Formula & Case & Method & Remark & Result \\
\hline
dehydrated amorphous SiO$_2$ with strained, exposed Si sites and 1.4 free OH/nm² & O atom (bonded to C and Si, and to Si of the surface) of intact adsorbed SiMe3(OMe), adsorbed at a surface density of 0.69 × 10¹⁴ per cm² & r2SCAN ΔSCF on r2SCAN+rVV10 geometries & its lab check passed, but had no case like this; one small patch, and a learned potential made the glass; the surface is metastable, as it has a lower form & core-level O 1s binding energy (from the vacuum level of the adsorbate-free surface, calibrated to one measured line) 540.06 eV; core-level O 1s binding-energy shift (relative to the substrate's own line) 1.89 eV; initial-state part of the O 1s shift (relative to the substrate's own line) 2.11 eV; final-state (screening) part of the O 1s shift (relative to the substrate's own line) -0.22 eV \\
amorphous Al$_2$O$_3$ with a surface OH density of 7.2 nm⁻² & surface O atom (bonded to 2 Al, and to Hf of the adsorbate; 1.3 Å below the adsorbate-free surface's top heavy atom) beside the adsorbed product of the step O-H* + HfCl4 → O-HfCl3* + HCl, adsorbed at a surface density of 0.90 × 10¹⁴ per cm² & PBEsol ΔSCF on r2SCAN+rVV10 geometries & its lab check passed, but had no case like this; one small patch, and a learned potential made the glass; the surface is metastable, as it has a lower form; the product may have lower forms & core-level O 1s binding energy (from the vacuum level of the adsorbate-free surface, calibrated to one measured line) 535.63 eV; core-level O 1s binding-energy shift (relative to the substrate's own line) -0.41 eV \\
amorphous HfO$_2$ with a surface OH density of 6.7 nm⁻² & O atom (bonded to C and Hf; accepting an H bond from O) of intact adsorbed Hf(OMe)4, adsorbed at a surface density of 0.84 × 10¹⁴ per cm² & HSE06 ΔSCF on r2SCAN+rVV10 geometries & its lab check passed, but had no case like this; one small patch, and a learned potential made the glass & core-level O 1s binding energy (from the vacuum level of the adsorbate-free surface, calibrated to one measured line) 535.90 eV; core-level O 1s binding-energy shift (relative to the substrate's own line) 1.55 eV \\